titanium disilicide (space group #70), randomly distributed Cl_Si substitutional defects, 6.2 per 100 lattice sites, or 9% of the Si sites / GGA-PBEsol / shortest Cl–Cl distance 2.71 Å / minimum Cl–Ti nearest-neighbor distance 2.34 Å / minimum Cl–Si nearest-neighbor distance 2.57 Å / shortest Ti–Ti distance 3.04 Å / minimum Ti–Si nearest-neighbor distance 2.44 Å / shortest Si–Si distance 2.33 Å